When CuIn3P2S2 (P-4m2) is calculated with PET-OMat-S (machine-learned potential), the lowest zone-center optical phonon frequency (negative if imaginary) is 54.24 cm⁻¹, the κ_l,avg (300 K) is 8.207 W/m-K, the κ_L (⊥ c, 300 K) is 8.823 W/m-K, the c-axis lattice thermal conductivity at room temperature is 6.974 W/m-K and the Tr(κ_L)/3 at room temperature with zero isotopic mass variance is 8.235 W/m-K.

We ran r²SCAN on OsPdBi (F-43m) and found that its lowest zone-center optical phonon frequency (negative if imaginary) is 143.4 cm⁻¹.

When B3PAsSb (P3m1) is calculated with PET-MAD-S 1.6 (machine-learned potential), the lowest zone-center optical phonon frequency (negative if imaginary) is 103.9 cm⁻¹, the κ_l,avg (300 K) is 159.5 W/m-K, the κ_L (⊥ c, 300 K) is 195.6 W/m-K, the c-axis lattice thermal conductivity at room temperature is 87.26 W/m-K and the Tr(κ_L)/3 at room temperature with zero isotopic mass variance is 178.9 W/m-K.

When Zr5W (C2/m) is calculated with PET-MAD-S 1.6 (machine-learned potential), the lowest zone-center optical phonon frequency (negative if imaginary) is 55.05 cm⁻¹.

We ran GGA-PBEsol on cadmium tin phosphide chalcopyrite (strained +4.5% in shear between [110] and [001]) and found that its lowest zone-center optical phonon frequency (negative if imaginary) is 55.84 cm⁻¹.

We ran HSE06 on Ti2Ta3 (C2/m) and found that its lowest zone-center optical phonon frequency (negative if imaginary) is -92.82 cm⁻¹.

We ran GGA-PBEsol on SrPb2Te3 (P-3m1) and found that its lowest zone-center optical phonon frequency (negative if imaginary) is 46.12 cm⁻¹.

We ran PET-MAD-S 1.6 (machine-learned potential) on SrPb3Se4 (Cmmm) and found that its lowest zone-center optical phonon frequency (negative if imaginary) is 34.97 cm⁻¹.

We ran GGA-PBEsol on RuP4 (P21/c) (on the lattice of CdP4) and found that its lowest zone-center optical phonon frequency (negative if imaginary) is -129.9 cm⁻¹.

We ran HSE06 on NiAs-type ScTe (P63/mmc) and found that its lowest zone-center optical phonon frequency (negative if imaginary) is 121.7 cm⁻¹.

When AgIn3Sb2Te2 (P-4m2) is calculated with GGA-PBEsol, the lowest zone-center optical phonon frequency (negative if imaginary) is 28.55 cm⁻¹.

We ran r2SCAN+D3(BJ) on AlPOSe3 (P1) and found that its lowest zone-center optical phonon frequency (negative if imaginary) is 58.65 cm⁻¹, its average high-frequency dielectric constant is 4.928 and its zero-frequency electronic refractive index (directional average) is 2.220.

When Ta2WVC4 (Cmmm) is calculated with MACE-MPA-0 (machine-learned potential), the lowest zone-center optical phonon frequency (negative if imaginary) is -48.95 cm⁻¹.

When ε-InSe (P-6m2) (+3.38% shear strain between [1-100] and [0001]) is calculated with LDA, the lowest zone-center optical phonon frequency (negative if imaginary) is 15.53 cm⁻¹.

We ran GGA-PBEsol on LiO (C2/m) (at 6 GPa) and found that its lowest zone-center optical phonon frequency (negative if imaginary) is 192.0 cm⁻¹, its κ_l,avg (300 K) is 14.67 W/m-K and its Tr(κ_L)/3 at room temperature with zero isotopic mass variance is 14.80 W/m-K.

When Ti4CuInC2 (P-6m2) is calculated with PET-OMAD-S (machine-learned potential), the lowest zone-center optical phonon frequency (negative if imaginary) is 68.92 cm⁻¹.

We ran HSE12s on Si3C (P-3m1) (+3% uniaxial strain along [11-20], other dimensions held) and found that its lowest zone-center optical phonon frequency (negative if imaginary) is 88.04 cm⁻¹.

We ran rVV10 on Zr3TiS8 (R-3m) and found that its lowest zone-center optical phonon frequency (negative if imaginary) is 14.16 cm⁻¹.

We ran GGA-PBEsol on ScZr2Zn (I-4m2) and found that its lowest zone-center optical phonon frequency (negative if imaginary) is 34.03 cm⁻¹.

When In2Ga3As4Bi (I-4m2) is calculated with GGA-PBEsol (remark: metallic, and in good metals electrons carry most of the heat; the lattice part leaves out scattering by electrons, so may be too high), the lowest zone-center optical phonon frequency (negative if imaginary) is 14.01 cm⁻¹, the κ_l,avg (300 K) is 2.790 W/m-K, the κ_L (⊥ c, 300 K) is 3.626 W/m-K and the Tr(κ_L)/3 at room temperature with zero isotopic mass variance is 2.814 W/m-K.

When Ni2CuAl3 (Cmmm) is calculated with r²SCAN, the lowest zone-center optical phonon frequency (negative if imaginary) is 86.78 cm⁻¹.

When ordered InP0.8Sb0.2 (I-4m2) is calculated with PET-OMAD-S (machine-learned potential), the lowest zone-center optical phonon frequency (negative if imaginary) is 39.42 cm⁻¹.

When LaMn2Si2 (I4/mmm) is calculated with GGA-PBEsol, the lowest zone-center optical phonon frequency (negative if imaginary) is 153.0 cm⁻¹.

We ran LDA on LaH2I (P-3m1) and found that its lowest zone-center optical phonon frequency (negative if imaginary) is 34.62 cm⁻¹, its average high-frequency dielectric constant is 6.130, its zero-frequency electronic refractive index (directional average) is 2.476 and its extraordinary minus ordinary refractive index is -0.197.